Computed values

Q: What does rev-vdW-DF2 give for CoTeBr in P2_1/m?
A: The formation enthalpy is -0.40 eV atom⁻¹.